compound & symmetry & system & measured & functional & remark & result \\
\hline
Cs2KCu3As2 & R-3m & - & - & DFT-PBEsol & - & c11 33.48 GPa; c12 12.87 GPa; c13 17.08 GPa; c33 47.50 GPa; c44 5.47 GPa; ω_max(Γ) of the simulation cell 287.7 cm⁻¹ \\
In3Ga & Pm-3m & - & - & BEEF-vdW & - & E_form 0.04 eV per atom \\
RbAg2CuS2 & I4/mmm & on the lattice of RbNa2CuS2 & - & DFT-r2SCAN & - & lowest zone-center optical phonon frequency (negative if imaginary) -36.60 cm⁻¹ \\
MgVCl6 & R-3 & - & - & DFT-r2SCAN & - & V/N 21.9 Å³ per atom \\
Nb2AgC & P6_3/mmc & - & - & DFT-PBEsol & - & c33 267.7 GPa; c44 35.36 GPa; Poisson's ratio (Hill) 0.343; longitudinal sound velocity v_l (polycrystalline) 5.462 km s⁻¹; polycrystalline shear wave velocity 2.671 km s⁻¹; Debye temperature from elastic constants 363.8 K \\
kesterite Ag2ZnSnTe4 & - & - & - & HSEsol & - & computed electronic band gap 0.88 eV \\
ZnTe & F-43m & - & static permittivity 10.4 (zincblende) & DFT (LDA) & doubtful & static dielectric constant κ 11.3 \\
orthorhombic tungsten phosphide & - & +2% biaxial strain in the (010) plane & - & DFT-PBEsol & without LO-TO splitting & ω_max(Γ) 402 cm⁻¹ \\
Cd3InAlS6 & R3m & - & - & PET-OMat-S+D3(BJ) (machine-learned potential) & - & V/N 23.1 Å³ per atom \\
BaSrAuAs & F-43m & - & - & TM & - & harmonic average of the effective mass of holes over crystal directions 0.218 mₑ \\
Ir7Cu & Fm-3m & - & - & DFT-PBEsol & - & lowest zone-center optical phonon frequency (negative if imaginary) 74.60 cm⁻¹; λ_ep 0.621; conduction-electron mean free path at 300 K 3.998 nm \\
ZnPbSn2S2Se2 & P2/m & - & - & DFT (LDA) & doubtful: the cell and its end members may not have kept one structure & mixing energy relative to PbSnSSe and ZnSnSSe in the P2/m structure 57.57 meV per atom \\